First-principles data

| Formula | Symmetry | System | Method | Remark | Result |
|---|---|---|---|---|---|
| RhAl intermetallic | No. 221 | vacancy-mediated Mg diffusion, occupying the Al lattice site, associated with a missing Al atom | PBEsol on r2SCAN geometries | not checked against measurements | solute-vacancy binding energy (positive if they attract) -0.08 eV |
| HiPr-amd adsorbed on Al-terminated Ni2Al3(10-11) | - | HiPr-amd: N,N'-diisopropylacetamidine | RPBE//rev-vdW-DF2 | the same calculation in rev-vdW-DF2 missed its lab check | adsorption energy (negative if bound) -0.45 eV; formation energy (against CH4(g), NH3(g) and H2(g)) 7.80 eV |
| SiH2Cl2 adsorbed on bare Re(0001) | - | coverage 0.95 per nm², intact | r2SCAN+rVV10 | partly dissociated, with a bond stretched by over 18%; at best metastable, as a reacted form is lower in r2SCAN+rVV10 | shortest bond from adsorbate Si to surface Re 2.43 Å; shortest bond from adsorbate Cl to surface Re 2.66 Å; shortest bond from adsorbate H to surface Re 1.77 Å; largest change in Si-H bond length on adsorption 0.281 Å; largest change in Si-Cl bond length on adsorption 0.120 Å |
| cubic GaP | - | pair made of Si substituting for Ga and a vacancy on the Ga sublattice (Si_Ga–V_Ga), charge -2, Cs symmetry, local vibrational mode: the highest of 4, mainly a stretch of P-Si | r2SCAN meta-GGA | - | isotope shift of the harmonic wavenumber (³⁰Si in place of ²⁸Si at the defect's Si) -9.4 cm-1 |
| gas-phase H/Cl exchange between tungstenocene dihydride and BCl3, forming Cp2WHCl and BHCl2 | - | - | r2SCAN-D4//ωB97X-D3(BJ) | not checked against measurements | reaction enthalpy at 298 K 10.3 kJ/mol |
| beta-Ga2O3 | - | Ir substituting for Ga (Ir_Ga), charge +1, spin 1/2, on the Ga site with 6 O at a mean 2.00 Å, about Cs symmetry, nucleus: Ga with 4 O at 1.82 to 1.88 Å, 3.37 Å from the atom with the most spin, mean of 2 alike | HSE06 hybrid DFT | the isotropic part lacks core polarization | isotropic ⁶⁹Ga hyperfine coupling a -15.5 MHz; axial ⁶⁹Ga hyperfine coupling b (A∥ = a + 2b) -0.47 MHz |
| splitting of the Si–O linkage of Si(NH2)2(OH)-OSiH3 (a molecular model of silicon oxynitride) by H3PO4 acting with the H3O⁺ cation in aqueous media | - | 3 more waters included explicitly, 1 mol dm⁻³ etchant with its components already associated, proceeds associatively | ωB97M-V/SMD//B3LYP-D4 | this method missed its lab check | electronic energy of the sixth intermediate relative to the separated reactants (adduct) -164.2 kJ/mol; electronic energy of the seventh transition state relative to the separated reactants (H transfer) -146.3 kJ/mol; electronic energy of the seventh intermediate relative to the separated reactants (adduct) -159.5 kJ/mol; electronic energy of the eighth transition state relative to the separated reactants (Si-O breaks) -136.7 kJ/mol; electronic energy of the product complex relative to the separated reactants -165.1 kJ/mol |
| monoclinic HfO2 | No. 14 | pair made of W substituting for Hf and a vacancy on the O sublattice (W_Hf–V_O), on an O site with 3 Hf neighbours (mean bond length 2.08 Å), total moment 2 μB at q = +2 and 1 μB at q = +1, metastable geometry at q = +2 and +1 | DD-r2SCAN | such values missed their lab check | relaxation energy (charge +2, from the geometry of charge +1) 0.96 eV; Huang Rhys factor (charge +2, from the geometry of charge +1) 34; effective phonon energy (charge +2, along the +2/+1 configuration coordinate) 22 meV; relaxation energy (charge +1, from the geometry of charge +2) 1.01 eV; Huang Rhys factor (charge +1, from the geometry of charge +2) 35; effective phonon energy (charge +1, along the +2/+1 configuration coordinate) 23 meV |
| polar orthorhombic (Pca21) Hf0.5Zr0.5O2 with Sr on 6.25% of the cation sites and Ta on 12.5% of the cation sites | - | stress-free, one quasi-random Hf13Zr13Ta4Sr2O64 cell, lowest unconstrained path found for polarization reversal in 32 formula units | r2SCAN+rVV10 | - | volume per cation site (at the transition state) 34.23 Å³; calculated band gap (at the transition state) 4.0 eV |
| fluorinated α-Al2O3(0001), with 10.2 F per nm² | - | reaction Al(NMe3)2* + 3 F* → Al vacancy + AlF3(NMe3)2(g) at a top Al atom (originally bonded to 3 F and 3 O), in a rebuilt form of the surface, 1.37 nm² cell | r2SCAN+rVV10 | not checked against measurements; a state may be metastable; the surface has many rebuilt forms, and lower ones may exist | desorption energy of the etch product 3.74 eV |
| cubic GaAs | - | Ir substituting for Ga (Ir_Ga), charge 0, spin 1, about Cs symmetry, nucleus: Ga with 4 As at 2.45 Å, 4.05 Å from the atom with the most spin, mean of 2 alike | DD-PBE0 on HSE06 geometries | the ground state is unsure; the isotropic part lacks core polarization | isotropic ⁶⁹Ga hyperfine coupling a 48.5 MHz; axial ⁶⁹Ga hyperfine coupling b (A∥ = a + 2b) 3.34 MHz |
| Si-site S at the coincidence heterointerface of NiSi2(111) (Si termination) with TaN(0001) (WC prototype, Ta termination) | - | 1 solute per 0.88 nm², 7:12 surface unit cell match, twist angle 10.9°, TaN strain -1% and -1% | r2SCAN meta-GGA | not checked against measurements; an idealized interface, with no sites tried inside the TaN; the host has moments that may be an artifact; the conductor would break within itself first | free-surface segregation energy from a substitutional site in bulk NiSi2 (negative if bound) (solute on the NiSi2 fracture surface) -1.59 eV |
| polar orthorhombic (Pca21) HfO2 with Al on 3.12% of the cation sites and H on 1.56% of the anion sites | - | stress-free, one quasi-random Hf31AlO63H cell, single domain, axis 1 the long one and 3 along the polarization as counted from fluorite | r2SCAN+rVV10 | - | clamped-ion piezoelectric constant e33 0.60 C/m²; internal-strain part of the piezoelectric constant e33 -2.14 C/m²; clamped-ion elastic constant C33 451 GPa |
| anatase (TiO2) | - | Co substituting for Ti (Co_Ti), charge -1, spin 2, about Cs symmetry, nucleus: Ti with 6 O at 1.87 to 2.00 Å, 3.78 Å from the atom with the most spin | r2SCAN on HSE06 geometries | hardly checked against measurements for such a metal; in a test radical the isotropic part was over 25% off the all-electron value | isotropic ⁴⁷Ti hyperfine coupling a -1.22 MHz; axial ⁴⁷Ti hyperfine coupling b (A∥ = a + 2b) -0.25 MHz |
| BN | P63/mmc | (10-10) surface, layered hexagonal structure, 17.3 Å slab, cut between atomic planes 1.44 Å apart, with B and N outermost on both sides, reconstructed in a cell of 2.50 × 13.05 Å, for the N atom 0.12 Å below the outermost atom | r2SCAN+rVV10 | the clean faces are a reconstruction, which may need heat to form; may depend on the slab's thickness; the slab may have begun to change phase, so it may depend on the thickness | Bader charge -2.26 e; shortest N-B distance 1.453 Å |
| an O vacancy near the interface of Al2O3 on GaN(0001) | - | 1.1 Å into the amorphous Al2O3 from interface 2, the N face, (000-1), of GaN against Al2O3 | r2SCAN meta-GGA | one site in one model; shallow levels aren't counted; the defect moves or rebonds away from this site; a lower structure may be missing | stable charge across the gap of GaN 2 e |
| stibnite Sb2S3 | - | Pd substituting for Sb (Pd_Sb), substituting at Wyckoff site 4c with 5 S around it at a mean 2.70 Å, best-case growth environment for doping, Pd at -0.85 eV and Sb at -0.66 eV versus their elemental reservoirs | r2SCAN+rVV10 with HSE06 band edges | not checked against measurements | formation energy with Fermi level at valence band top (charge +1) 0.76 eV; formation energy with Fermi level at valence band top (charge 0) 1.14 eV; formation energy with Fermi level at valence band top (charge -1) 1.93 eV; formation energy with Fermi level at valence band top (charge -2) 3.51 eV; formation energy with Fermi level at valence band top (charge -3) 4.48 eV; formation energy with Fermi level in mid gap 1.02 eV |
| AbbA BccB Ga2SSe homobilayer of GaSe-type layers, sequence Se-Ga-Ga-S / S-Ga-Ga-Se from the bottom up | - | atomic planes listed from the bottom, A/B/C for anions and a/b/c for cations | HSE06 on r2SCAN+rVV10 geometries | not checked against measurements | valence band maximum relative to the vacuum above (at 0.14 of the way from Γ to K) -6.137 eV; share of the valence band maximum on layer 1 from the bottom 50 %; share of the valence band maximum on layer 2 from the bottom 50 %; conduction band minimum relative to the vacuum above (at M) -3.461 eV; share of the conduction band minimum on layer 1 from the bottom 48 %; share of the conduction band minimum on layer 2 from the bottom 52 % |
| the aqueous equilibrium [B(C4H4O6)(OH)] + H2O ⇌ [B(C4H4O6)(OH)2]⁻ + H⁺ | - | ligand, in any protonation state: L-tartrate | PBE0-D3(BJ)/SMD//B3LYP-D4 with no outer waters and a literature proton hydration energy | the same calculation in ωB97M-V/SMD missed its lab check; the method's mean absolute error on like measurements is 4.1 log units | pKa at 25 °C 1.1 |
| hydrolytic cleavage of the titanium–oxygen bond of the TiO2 model compound Ti(OH)3-OTi(OH)3 by H2O in an aqueous medium | - | hydrolysis in pure water, 3 additional explicit water molecules | PBE0-D3(BJ)/SMD//B3LYP-D4 | this method missed its lab check; the metal has fewer neighbors than in many solids, so may react far more easily than its film; the metal may hold too few waters; ωB97M-V's barriers on metals are below measured ones; forms with a further bridge, which can be much lower, were left out | log10 of the Eyring rate per bond in s⁻¹ (25 °C, in pure water) 4.1 |
| amorphous InGaZnO4 with 6.9 OH per nm² | - | band of the O-H stretch of OH bonded to two Zn (mixed with the O-H stretch of OH bonded to Ga and In; one mode per cell) at the reacting site after the step O-H* + O-SiH3* → (O)2SiH2* + H2 (earlier: SiH3(NiPr2) binds at O-H and loses NiPr2 as HNiPr2), 1.2 nm² cell | rev-vdW-DF2 | one small patch, and a learned potential made the glass; the product may have lower forms | mean length of the stretching bonds 0.975 Å |
| clean (111) surface of Cu2O | - | surface Cu atom (bonded to O, and to O of the adsorbate; 0.6 Å below the adsorbate-free surface's top heavy atom) beside intact adsorbed EtOH, adsorbed at an areal density of 0.81/nm² | r2SCAN on r2SCAN+rVV10 geometries | another termination may be more stable; the surface is metastable, as it has a lower form; includes a rearrangement of the slab | Bader charge of Cu (ground state) 0.56 e; Bader charge of Cu (with the core hole, counting its charge) 1.14 e |
| Si on Al's site near the interface of amorphous Al2O3 on amorphous SiO2 | - | 4.9 Å into the amorphous Al2O3 from interface 2, at a site bonded to 5 O | HSE06 hybrid DFT | one site in one model; includes a wider rearrangement of the stack; this method missed its lab check | effective correlation energy U (charge +1) 5.12 eV |
| ZnTe (zinc telluride) | No. 216 | O diffusing interstitially, path: the lowest for long-range travel, charge -2 | r2SCAN meta-GGA | not checked against measurements | lowest principal value of the saddle's elastic dipole less the ground state's orientation average (positive if it expands the crystal) -10.8 eV; middle principal value of the saddle's elastic dipole less the ground state's orientation average (positive if it expands the crystal) -6.9 eV; highest principal value of the saddle's elastic dipole less the ground state's orientation average (positive if it expands the crystal) 5.4 eV |